- Sn$_3$Ge$_3$Se$_5$Te (P4mm): LDA (remark: doubtful: it includes the strain energy of another functional's geometry) ΔE$_f$ -0.32 eV per atom
- PtNiTa$_5$Ti (Pmm2): PBEsol volume per atom 16.2 Å3/atom
- HgSr$_2$Ge (P4/mmm), ordered, space group P4/mmm, 67% unlike pairs: PET-OMAD-S (machine-learned potential) ΔE$_f$ -0.55 eV per atom
- Lu$_2$N (P6$_3$mc): r2SCAN volume per atom 18.8 Å3/atom
- GeGa2Se4, sheet: r2SCAN+rVV10 (remark: doubtful) work function φ 5.33 eV
- Zn$_3$HgSe$_2$Te$_2$ (Pmm2): PET-OMat-S+D3(BJ) (machine-learned potential) volume per atom 27.0 Å3/atom
- Sc4CSeS (Imma): PBEsol ΔE$_f$ -1.25 eV per atom
- CuTe$_5$ (Cmmm): LDA volume per atom 27.7 Å3/atom
- orthorhombic CsPbBr3 (Pnma), -2.4% uniaxial strain along [010], other dimensions held: MACE-MPA-0 (machine-learned potential) strain-induced change in total energy 1.868 meV/atom, uniaxial stress (tension positive) -0.616 GPa
- fluorite-type In$_2$Au, shear strain of +1.8% between the [001] and [110] directions: OFR2 strain-induced change in total energy 0.076 meV/atom, shearing stress 0.254 GPa
- ScNbNi4Al2 (P-6m2): PBEsol (remark: without LO-TO splitting) highest-frequency Γ mode without LO–TO splitting 372 1/cm
- Hg5S4Te (I-4): HSE06 (remark: doubtful: it includes the strain energy of another functional's geometry) ΔE$_f$ -0.21 eV per atom
- Sc$_2$GeSe (Pmmn): r2SCAN N(E) within ~0.4 eV of E$_F$ 0.190 states/eV per atom
- Re$_2$Mo$_2$S$_7$Se (P3m1), at 0.5 GPa: HSE12s+SOC N(E) within ~0.4 eV of E$_F$ 0.307 states/eV per atom
- Zn$_2$BeMgS$_4$ (I-42m): HLE16 photon energy at which the absorption coefficient reaches 10 μm⁻¹ 5.193 eV, optical reflectivity at a wavelength of 589 nm 12.98 %, RI at 589 nm 2.127, imaginary refractive index (589 nm) 0.000, RI at 193 nm 2.824, imaginary refractive index (193 nm) 0.938
- ZnRbCO$_3$F (P-6m2): r2SCAN conduction-band effective mass 0.41 m0
- Al2TeSe4 (C2/m), on the lattice of Ga2TeSe4: rVV10 conduction-band effective mass 0.24 m0
- BaPdSn2 (Cmcm): WC (remark: doubtful: it includes the strain energy of another functional's geometry) ΔE$_f$ -0.77 eV per atom
- MoV$_2$CrO$_6$ (R3), (0001) biaxial strain, ε = -0.8%: MS0 (remark: doubtful) magnetization M 0.03 μB per atom
- Ti2Au2AlIn (P-4m2): PET-OMat-S (machine-learned potential) ΔE$_f$ -0.37 eV per atom
- NpNa$_4$O$_5$ (I4/m): SevenNet-0 (machine-learned potential) modulus of rigidity (Hill average) 29.88 GPa, modulus of elasticity (Hill average) 73.87 GPa, stiffness matrix element C11 59.29 GPa, stiffness matrix element C12 30.47 GPa, stiffness matrix element C13 34.25 GPa, stiffness matrix element C33 129.4 GPa
- H$_6$InGaN$_2$F$_6$ (Cm), (001) biaxial strain, ε = +1%: PBEsol conduction-band effective mass 0.55 m0
- ordered ScGa$_{0.5}$Al$_{1.5}$ (R-3m): PET-MAD-S 1.6 (machine-learned potential) compression modulus 98 GPa
- HgCdSeTe (P3m1): r2SCAN ΔE$_f$ -0.41 eV per atom
- Mo$_2$O$_2$ICl$_7$ (P1), at 2 GPa: LDA (remark: doubtful) hole effective mass (harmonic mean over directions) 2.267 m0
- Sn$_4$Pt$_3$RhLa$_2$ (P-4m2): PBEsol volume per atom 22.0 Å3/atom
- AlSc$_2$YN$_4$ (Pmmm): PBEsol lowest q = 0 optical phonon frequency ν$_{opt}$ (minus sign if imaginary) -160.1 1/cm
- AuAg$_3$C$_4$N$_4$S$_4$ (P1): r2SCAN-L theoretical bandgap energy 2.47 eV
- ε-bismuth oxide (Pccn), uniaxial ε_[100] = +2%, ε$_⊥$ = 0: evGW0@PBEsol theoretical bandgap energy 3.18 eV [lab value: Bi2O3 (phase not stated): band gap = 2.8 eV (n-type electrode)]
- CdZnZr$_4$S (P-1): MACE-MPA-0 (machine-learned potential) volume per atom 20.8 Å3/atom
- Sn$_4$Pt (Ccce), ε_[100] = +0.5%, uniaxial: r2SCAN N(E) within ~0.2 eV of E$_F$ 0.280 states/eV per atom, strain-induced change in total energy 0.234 meV/atom, uniaxial stress (tension positive) 0.554 GPa
- ordered MoSe$_{1.5}$Te$_{0.5}$ (P-1), ordered, space group P-1, 41% unlike pairs: r2SCAN+D3(BJ) N(E) within ~0.4 eV of E$_F$ 0.269 states/eV per atom, total-energy difference E − E(ordered Pm) 7.600 meV/atom